Calculated properties

At the BLYP level, the (001) surface of Pt2GeSn in Pmmn (13.7 Å film) (remark: doubtful) shows a work function Φ of 4.13 eV.
At the r2SCAN level, the (100) surface of Pt4Ag in C2/m (12.2 Å film) shows a work function Φ of 5.50 eV.